{"compound": "Ga at the coincidence-type interphase boundary between (111)-oriented Cu and (0001)-oriented, Ta-terminated trigonal Ta2N", "system": "one impurity atom per 0.72 nm², near-coincidence match of 13:9 surface cells, in-plane rotation 13.9°, misfit accommodated by straining Ta2N -1.2% and -1.2%", "method": "r2SCAN meta-GGA", "remark": "this method missed its lab check; an idealized interface, with no sites tried inside the Ta2N; the conductor would break within itself first", "Rice-Wang change in the work of separation per solute atom (negative if embrittling) (solute on the Cu fracture surface) [eV]": -0.30, "change in the work of separation per area (solute on the Cu fracture surface) [J/m²]": -0.07}
{"compound": "Ge at the (11-22)[1-100] symmetric tilt grain boundary of hcp Ru", "system": "one impurity atom per 0.95 nm²", "method": "DFT (PBEsol)", "remark": "only its sign in r2SCAN was checked against measurements", "Rice-Wang change in the work of separation per solute atom (negative if embrittling) (solute at its most stable site on either fracture surface) [eV]": -1.87}
{"compound": "H interstitial at the coincidence-site interface between θ-CuAl2(001) (Al-terminated) and WC-type TaN(0001) (N-terminated)", "system": "one impurity atom per 1.08 nm², near-coincidence match of 3:15 surface cells, in-plane rotation 15°, misfit accommodated by straining TaN 0.1% and -3.7%", "method": "r2SCAN meta-GGA", "remark": "this method missed its lab check; an idealized interface, with no sites tried inside the TaN; the fracture surfaces are metastable; the conductor would break within itself first", "Rice-Wang change in the work of separation per solute atom (negative if embrittling) (solute on the TaN fracture surface) [eV]": -1.10, "change in the work of separation per area (solute on the TaN fracture surface) [J/m²]": -0.16}
{"compound": "interfacial Mn in the Mo(110)/N-TaN(0001) coincidence interface (N-terminated TaN, WC structure type)", "system": "one impurity atom per 1.05 nm², near-coincidence match of 15:14 surface cells, in-plane rotation 0.4°, misfit accommodated by straining TaN 1.4% and -0.7%", "method": "r2SCAN meta-GGA", "remark": "this method missed its lab check; an idealized interface, with no sites tried inside the TaN; the fracture surfaces are metastable", "Rice-Wang change in the work of separation per solute atom (negative if embrittling) (solute on the TaN fracture surface) [eV]": -1.65, "change in the work of separation per area (solute on the TaN fracture surface) [J/m²]": -0.25}
{"compound": "Ag-for-Ir substitution at the Σ5 (310)[001] symmetric tilt grain boundary in IrAl of CsCl type", "system": "one impurity atom per 0.85 nm²", "method": "r2SCAN meta-GGA", "remark": "not checked against measurements", "Rice-Wang change in the work of separation per solute atom (negative if embrittling) (solute left where the cleavage finds it) [eV]": -0.90, "change in the work of separation per area (solute left where the cleavage finds it) [J/m²]": -0.17, "free-surface segregation energy from a substitutional site in bulk IrAl (negative if bound) (solute left where the cleavage finds it) [eV]": -1.77}
{"compound": "S substituting for Si at the coincidence interface of B20 CoSi(001) with Ru(0001)", "system": "one solute atom per 0.96 nm², matched at 5:15 surface cells, rotated by 11.6°, Ru strained by 2.5% and -1.4%", "method": "RPBE", "remark": "the same calculation in r2SCAN missed its lab check; an idealized interface, with no sites tried inside the Ru; the interface was relaxed in a higher electronic state; the host has moments that may be an artifact; the conductor would break within itself first", "Rice-Wang change in the work of separation per solute atom (negative if embrittling) (solute on the Ru fracture surface) [eV]": -1.58}
{"compound": "C on the Si site at the coincidence interface between B20 CoSi(001) and N-terminated TiN(111)", "system": "one impurity atom per 1.15 nm², near-coincidence match of 6:15 surface cells, in-plane rotation 0°, misfit accommodated by straining TiN 1.5% and -2.4%", "method": "RPBE", "remark": "the same calculation in r2SCAN missed its lab check; an idealized interface, with no sites tried inside the TiN; the host has moments that may be an artifact; the interface was relaxed in a higher electronic state", "Rice-Wang change in the work of separation per solute atom (negative if embrittling) (solute on the TiN fracture surface) [eV]": 0.59}
{"compound": "Sn at the coincidence interface of Cu(111) with Mo(110)", "system": "one solute atom per 1.11 nm², matched at 10:8 surface cells, rotated by 5.3°, Mo strained by 0.3% and -1.7%", "method": "DFT (PBEsol)", "remark": "the same calculation in r2SCAN missed its lab check; an idealized interface, with no sites tried inside the Mo; the conductor would break within itself first", "Rice-Wang change in the work of separation per solute atom (negative if embrittling) (solute on the Mo fracture surface) [eV]": -1.12}
{"compound": "B-for-Si substitution at the commensurate tetragonal MoSi2(110)/bcc Ta(110) interface", "system": "solute coverage 1 atom per 1.06 nm², 3:7 coincidence cell, 24.7° rotation, Ta strained 1.4% and -3.1%", "method": "RPBE", "remark": "the same calculation in r2SCAN missed its lab check; an idealized interface, with no sites tried inside the Ta; the conductor would break within itself first", "Rice-Wang change in the work of separation per solute atom (negative if embrittling) (solute on the Ta fracture surface) [eV]": -0.46}
{"compound": "Nb substituting for Al at the Σ3 (111)[1-10] symmetric tilt grain boundary in RhAl with the CsCl structure", "system": "one impurity atom per 0.61 nm²", "method": "RPBE", "remark": "not checked against measurements; the fracture surfaces are metastable", "Rice-Wang change in the work of separation per solute atom (negative if embrittling) (solute at its most stable site on either fracture surface) [eV]": -0.93}
{"compound": "Cl atom occupying an interfacial Si site in the NiSi2(111)/3C-SiC(111) coincidence structure (both slabs Si-terminated)", "system": "one impurity atom per 1.13 nm², near-coincidence match of 9:13 surface cells, in-plane rotation 13.9°, misfit accommodated by straining SiC 2.9% and 2.9%", "method": "RPBE", "remark": "the same calculation in r2SCAN missed its lab check; an idealized interface, with no sites tried inside the SiC; the conductor would break within itself first", "Rice-Wang change in the work of separation per solute atom (negative if embrittling) (solute on the NiSi2 fracture surface) [eV]": -1.22}
{"compound": "N at the Σ19 (116)[1-10] symmetric tilt grain boundary in bcc W", "system": "one impurity atom per 0.62 nm²", "method": "DFT (PBEsol)", "remark": "only its sign in r2SCAN was checked against measurements", "Rice-Wang change in the work of separation per solute atom (negative if embrittling) (solute at its most stable site on either fracture surface) [eV]": -1.07}
{"compound": "N at the coincidence interface of Rh(111) with TiN(001)", "system": "one solute atom per 1.00 nm², matched at 16:11 surface cells, rotated by 4.3°, TiN strained by 2.4% and -0.8%", "method": "DFT (PBEsol)", "remark": "the same calculation in r2SCAN missed its lab check; an idealized interface, with no sites tried inside the TiN", "Rice-Wang change in the work of separation per solute atom (negative if embrittling) (solute on the TiN fracture surface) [eV]": 0.43}
{"compound": "B_Si at the coincidence-site interface between C54 TiSi2(001) and wz-AlN(000-1) terminated by N", "system": "one solute atom per 0.79 nm², matched at 4:9 surface cells, rotated by 0.1°, AlN strained by 2.5% and 1.9%, with a the shortest axis and c the longest", "method": "DFT (PBEsol)", "remark": "the same calculation in r2SCAN missed its lab check; an idealized interface, with no sites tried inside the AlN; a lower, rearranged form isn't counted; the conductor would break within itself first; the fracture surfaces are metastable", "Rice-Wang change in the work of separation per solute atom (negative if embrittling) (solute on the TiSi2 fracture surface) [eV]": -0.48}
{"compound": "interstitial B at the metastable form of the coincidence interface of C54 TiSi2(001) with N-terminated TiN(111)", "system": "one solute atom per 1.38 nm², matched at 7:19 surface cells, rotated by 4.2°, TiN strained by -3.1% and -3.6%, with a the shortest axis and c the longest", "method": "RPBE", "remark": "the same calculation in r2SCAN missed its lab check; an idealized interface, with no sites tried inside the TiN; the clean interface may be only metastable; the fracture surfaces are metastable; may depend strongly on the coverage; the host has moments that may be an artifact; the conductor would break within itself first", "Rice-Wang change in the work of separation per solute atom (negative if embrittling) (solute on the TiN fracture surface) [eV]": -2.18}
{"compound": "Ge at the coincidence interface of Mo(110) with N-terminated TiN(111)", "system": "one solute atom per 0.98 nm², matched at 14:13 surface cells, rotated by 0.8°, TiN strained by 0.2% and -2.7%", "method": "DFT (PBEsol)", "remark": "the same calculation in r2SCAN missed its lab check; an idealized interface, with no sites tried inside the TiN; the fracture surfaces are metastable", "Rice-Wang change in the work of separation per solute atom (negative if embrittling) (solute on the TiN fracture surface) [eV]": -1.88}
{"compound": "interfacial Co in the Rh(111)/N-TaN(0001) coincidence interface (N-terminated TaN, WC structure type)", "system": "one impurity atom per 1.00 nm², near-coincidence match of 16:13 surface cells, in-plane rotation 13.9°, misfit accommodated by straining TaN 1.5% and 1.5%", "method": "RPBE", "remark": "the same calculation in r2SCAN missed its lab check; an idealized interface, with no sites tried inside the TaN; the fracture surfaces are metastable", "Rice-Wang change in the work of separation per solute atom (negative if embrittling) (solute on the Rh fracture surface) [eV]": 0.12}
{"compound": "Sn substitution for Ti at the (131) TB of C54 TiSi2", "system": "one impurity atom per 0.73 nm², a being the shortest cell edge and c the longest", "method": "RPBE", "remark": "not checked against measurements; may depend strongly on the coverage", "Rice-Wang change in the work of separation per solute atom (negative if embrittling) (solute left where the cleavage finds it) [eV]": -1.60}
{"compound": "Cu-for-Al substitution at the Al3Sc(111)‖w-AlN(000-1) (N-terminated) coincidence interface", "system": "one impurity atom per 1.16 nm², near-coincidence match of 4:13 surface cells, in-plane rotation 13.9°, misfit accommodated by straining AlN 3.2% and 3.2%", "method": "r2SCAN meta-GGA", "remark": "this method missed its lab check; an idealized interface, with no sites tried inside the AlN; the conductor would break within itself first; the fracture surfaces are metastable", "Rice-Wang change in the work of separation per solute atom (negative if embrittling) (solute on the Al3Sc fracture surface) [eV]": 0.03, "change in the work of separation per area (solute on the Al3Sc fracture surface) [J/m²]": 0.00}
{"compound": "F at the coincidence interface of Al(111) with Ti-terminated TiN(111)", "system": "one solute atom per 0.90 nm², matched at 13:12 surface cells, rotated by 16.1°, TiN strained by -1.7% and -1.7%", "method": "RPBE", "remark": "the same calculation in r2SCAN missed its lab check; an idealized interface, with no sites tried inside the TiN; the conductor would break within itself first; the fracture surfaces are metastable", "Rice-Wang change in the work of separation per solute atom (negative if embrittling) (solute on the Al fracture surface) [eV]": -1.11}
{"compound": "Ru replacing Cu at the (211) twin in θ CuAl2", "system": "one impurity atom per 0.74 nm²", "method": "RPBE", "remark": "not checked against measurements", "Rice-Wang change in the work of separation per solute atom (negative if embrittling) (solute at its most stable site on either fracture surface) [eV]": 0.04}
{"compound": "Zn segregated at the Σ3 (111)[1-10] symmetric tilt grain boundary in fcc Ir", "system": "one impurity atom per 0.77 nm²", "method": "r2SCAN meta-GGA", "remark": "only its sign was checked against measurements", "Rice-Wang change in the work of separation per solute atom (negative if embrittling) (solute at its most stable site on either fracture surface) [eV]": -0.42, "change in the work of separation per area (solute at its most stable site on either fracture surface) [J/m²]": -0.09}
{"compound": "selenium at the coincidence-lattice interface between the (111) face of Cu and the (0001) face of Ru", "system": "solute coverage 1 atom per 0.72 nm², 13:12 coincidence cell, 16.1° rotation, Ru strained -2.7% and -2.7%", "method": "r2SCAN meta-GGA", "remark": "this method missed its lab check; an idealized interface, with no sites tried inside the Ru; the conductor would break within itself first", "Rice-Wang change in the work of separation per solute atom (negative if embrittling) (solute on the Ru fracture surface) [eV]": -2.88, "change in the work of separation per area (solute on the Ru fracture surface) [J/m²]": -0.64}
{"compound": "Ru substituting for Mo at the coincidence interface of tetragonal MoSi2(110) with β-Si3N4(0001)", "system": "one solute atom per 0.53 nm², matched at 3:1 surface cells, rotated by 29.9°, Si3N4 strained by 3.1% and 2.8%", "method": "DFT (PBEsol)", "remark": "the same calculation in r2SCAN missed its lab check; an idealized interface, with no sites tried inside the Si3N4; the fracture surfaces are metastable", "Rice-Wang change in the work of separation per solute atom (negative if embrittling) (solute on the MoSi2 fracture surface) [eV]": 0.65}
{"compound": "substitutional Sn on the Si site at the Si-terminated CoSi2(111)/Ru(0001) coincidence interface", "system": "solute coverage 1 atom per 0.86 nm², 7:13 coincidence cell, 5.2° rotation, Ru strained 2% and 2%", "method": "RPBE", "remark": "the same calculation in r2SCAN missed its lab check; an idealized interface, with no sites tried inside the Ru; the conductor would break within itself first", "Rice-Wang change in the work of separation per solute atom (negative if embrittling) (solute on the CoSi2 fracture surface) [eV]": -1.21}
{"compound": "V at the coincidence interface of Mo(110) with β-Si3N4(0001)", "system": "one solute atom per 1.05 nm², matched at 15:2 surface cells, rotated by 19.5°, Si3N4 strained by 3.6% and 1.5%", "method": "RPBE", "remark": "the same calculation in r2SCAN missed its lab check; an idealized interface, with no sites tried inside the Si3N4; the fracture surfaces are metastable", "Rice-Wang change in the work of separation per solute atom (negative if embrittling) (solute on the Mo fracture surface) [eV]": 0.20}
{"compound": "Sb at the Σ5 (001) twist grain boundary in bcc Mo", "system": "one solute atom per 0.99 nm²", "method": "RPBE", "remark": "only its sign in r2SCAN was checked against measurements", "Rice-Wang change in the work of separation per solute atom (negative if embrittling) (solute left where the cleavage finds it) [eV]": -2.14}
{"compound": "sulfur at the coincidence-lattice interface between Mo(110) and the N-terminated (000-1) face of wurtzite-structure AlN", "system": "one impurity atom per 0.84 nm², near-coincidence match of 6:5 surface cells, in-plane rotation 19.5°, misfit accommodated by straining AlN 1.4% and -0.6%", "method": "DFT (PBEsol)", "remark": "the same calculation in r2SCAN missed its lab check; an idealized interface, with no sites tried inside the AlN; includes a transfer of charge that parted faces wouldn't have", "Rice-Wang change in the work of separation per solute atom (negative if embrittling) (solute on the AlN fracture surface) [eV]": -1.43}
{"compound": "Ta-doped Mo(110)/bilayer graphene coincidence interface", "system": "1 solute atom/1.12 nm², supercell matching 16:22 surface cells, rotation θ = 6.2°, ε(graphene) = -0.1%, -2.6%", "method": "r2SCAN+rVV10", "remark": "the same calculation in r2SCAN missed its lab check; an idealized interface, with no sites tried inside the graphene", "Rice-Wang change in the work of separation per solute atom (negative if embrittling) (solute on the graphene fracture surface) [eV]": 7.33, "change in the work of separation per area (solute on the graphene fracture surface) [J/m²]": 1.05}
{"compound": "molybdenum at the coincidence-lattice interface of iridium (111) with the nitrogen-terminated (111) face of TiN", "system": "one impurity atom per 1.02 nm², near-coincidence match of 16:13 surface cells, in-plane rotation 13.9°, misfit accommodated by straining TiN 0.8% and 0.8%", "method": "RPBE", "remark": "the same calculation in r2SCAN missed its lab check; an idealized interface, with no sites tried inside the TiN", "Rice-Wang change in the work of separation per solute atom (negative if embrittling) (solute on the Ir fracture surface) [eV]": -0.22}
{"compound": "B at the coincidence interface of Ru(0001) with β-Si3N4(0001)", "system": "one solute atom per 1.58 nm², matched at 25:3 surface cells, rotated by 30°, Si3N4 strained by 2.6% and 2.6%", "method": "DFT (PBEsol)", "remark": "the same calculation in r2SCAN missed its lab check; an idealized interface, with no sites tried inside the Si3N4; a lower, rearranged form isn't counted; the fracture surfaces are metastable; includes a transfer of charge that parted faces wouldn't have", "Rice-Wang change in the work of separation per solute atom (negative if embrittling) (solute on the Si3N4 fracture surface) [eV]": 0.74}
{"compound": "Mo substituting for Si at the coincidence interface of C54 TiSi2(001) with Si-terminated 3C-SiC(111)", "system": "one solute atom per 0.59 nm², matched at 3:7 surface cells, rotated by 10.7°, SiC strained by 1.6% and 1%, with a the shortest axis and c the longest", "method": "r2SCAN meta-GGA", "remark": "this method missed its lab check; an idealized interface, with no sites tried inside the SiC; includes a transfer of charge that parted faces wouldn't have", "Rice-Wang change in the work of separation per solute atom (negative if embrittling) (solute on the SiC fracture surface) [eV]": 3.08, "change in the work of separation per area (solute on the SiC fracture surface) [J/m²]": 0.84}